Computed values

Q: What does BEEF-vdW give for Cd3In2GaAs3S3 in Cm (remark: doubtful: it includes the strain energy of another functional's geometry)?
A: The heat of formation is -0.5 eV per atom.

Task: estimate the HSE03 result for Mo6GeSi in Pm-3.
Answer: volume 15 Å³/atom

Q: What does DFT (PBEsol) give for Nb4Au in I4/m?
A: The volume is 17 Å³/atom.

Q: What does r2SCAN meta-GGA give for CdTlPSe in R3m?
A: The heat of formation is -0.3 eV per atom.